formula; symmetry; case; functional; magnetic moment per atom [Bohr magnetons per atom]
trigonal LiRuF6; P312; +2.4% biaxial strain in the (0001) plane, other dimensions held; MS2; 0.38